Simulation summary

TlOCl, S substituting for Cl in a sheet, 1 in 8 by r²SCAN+rVV10 → calculated largest energy gap near the Fermi level 0.797 eV, calculated energy gap between occupied and unoccupied states 0.797 eV
ScSH(11-20) [P-6m2, No. 187], 8.7 Å thick layer by WC → calculated bandgap 1.5 eV
Zn15CdS10Te6 [P3m1], middle pair by Stillinger-Weber (force field) → pairwise interaction energy ΔE_int (positive = repulsive) -0.068 eV
ordered Zr0.5Ti1.5Ge [I4mm, No. 107] by BEEF-vdW → calculated bandgap 0.0 eV
Y2HfP3 [I4/mmm, No. 139], neutral Y vacancy defect (VY), 30-atom cell, μi = μi(pure element) by HSE06 (remark: doubtful: it includes the strain energy of another functional's geometry) → E_form 5.1 eV
pyrite-type PdN2, neutral N vacancy defect (VN), Pd-rich limit, 48-atom supercell by BLYP (remark: doubtful: it includes the strain energy of another functional's geometry) → E_form 2.3 eV
RuH [Fm-3m], (110) surface, 5.6 Å film by PET-MAD-S 1.6 (machine-learned potential) → surface formation energy 2.7 J m⁻²
YZrSb [I4/mmm] by r2SCAN → cell volume per atom 25 Å³/atom